At the GGA-PBEsol level, Au12Zn3Cu (Im-3m) shows a formation energy of -0.11 eV/atom.